DFT results

## monoclinic hafnium oxide (P2<sub>1</sub>/c, #14), iridium interstitial defect, +2 charge state, S = 1/2, near-Ci symmetry
HSE results
N↑ − N↓ summed over all Hf atoms: 0.00 electrons
N↑ − N↓ summed over all Ir atoms: 0.78 electrons
N↑ − N↓ summed over all O atoms: 0.22 electrons